TaW2Mo2(0001) surface in R-3m, rhombohedral, thickness t = 4.6 Å
functional: PBEsol
electron work function: 3.9 eV

InTeS2(11-20) surface in R-3m, rhombohedral, thickness t = 3.8 Å
functional: r2SCAN
remark: doubtful
electron work function: 5.4 eV

Hf6MnZn5(001) surface in Immm, orthorhombic, thickness t = 13.7 Å
functional: HSE06
electron work function: 4.4 eV

MgYPd in P-62m, (10-10) surface, 19.2 Å film
functional: PBEsol
electron work function: 3.2 eV